DFT results

* Zn5SSe2Te2 (space group I-4m2), Sb_Zn (next to 4 Te), 1 out of 15: PBEsol total magnetization of the cell 0.907 Bohr magnetons, largest on-site spin moment 0.243 Bohr magnetons
* CoNi2InSb (space group P-6m2), Hg substituting for In, 1 in 6: MS-PBEl (remark: doubtful) total magnetization of the cell 4.112 Bohr magnetons
* TlCaI3, Hg_Tl in a sheet, 1 out of 6: r2SCAN+rVV10 total magnetization of the cell 1 Bohr magnetons, largest on-site spin moment 0.373 Bohr magnetons
* Ge3N4 (space group P31c), Be substituting for Ge (site 2 of 2), 1 in 12: WC (remark: doubtful: the moment doesn't fit the electron count, so bands are partly filled on this k-mesh) total magnetization of the cell 1.5 Bohr magnetons, largest on-site spin moment 0.185 Bohr magnetons
* CuLi5O4 (space group C2/m), Cd_Cu, 1 out of 7: PBEsol total magnetization of the cell 1 Bohr magnetons, largest on-site spin moment 0.171 Bohr magnetons
* CrAl (space group Fd-3m), Fe substituting for Cr, 1 in 16: LAK (remark: doubtful: the moment doesn't fit the electron count, so bands are partly filled on this k-mesh) total magnetization of the cell 0.730 Bohr magnetons, largest on-site spin moment 3.229 Bohr magnetons
* copper(I) hexafluoroantimonate (space group R-3), neutral Sb_Cu, supercell of 32 atoms: HSE06 total magnetization of the cell 3.007 Bohr magnetons, largest on-site spin moment 0.819 Bohr magnetons
* Ruddlesden-Popper strontium orthotitanate, Lu_Sr, 1 out of 10: r2SCAN+D3(BJ) (remark: doubtful) total magnetization of the cell 0.111 Bohr magnetons, largest on-site spin moment 0.017 Bohr magnetons